Calculated properties

[HSE06 hybrid DFT] Mn4FeRu3Ni4Ga4 [P-43m]: net magnetic moment μ = 1.40 μ_B/atom
[SevenNet-0 (machine-learned potential)] tetragonal Ti5SnSi2 [I4/mcm, #140]: volume = 16.8 Å^3/atom